{"formula": "Q³ α-cristobalite SiO2(101) surface (4.9 SiOH nm⁻²)", "case": "band of the C-N stretch of N bonded to C and Mo (mixed with the rock of CH3 bonded to C; skeletal bend at C bonded to three C and N; the lower in wavenumber of 2 such; one mode per cell) at the reacting site after the step O-H* + Mo(NtBu)2(NMe2)2 → O-Mo(NtBu)2(NMe2)* + HNMe2, 1.6 nm² surface cell", "xc": "rev-vdW-DF2", "remark": "such values missed their lab check in r2SCAN+rVV10; the product may have lower forms", "harmonic frequency [cm^-1]": 1176}
{"formula": "Cl-covered monoclinic HfO2(-111) with 2.3 terminal (on-top) and 6.9 bridging Cl per nm²", "case": "one impact of a neutral 50 eV Ar atom, normal incidence, impact parameter 0.48 Å to Cl (1.1 Å above the top) and 1.72 Å to Hf (0.6 Å below the top), slab at 0 K", "xc": "r2SCAN+rVV10 on r2SCAN geometries", "remark": "not checked against measurements; one trajectory, not a mean", "net energy change of the relaxed slab plus any departed species at rest, relative to the pristine slab and the free projectile [eV]": 2.28}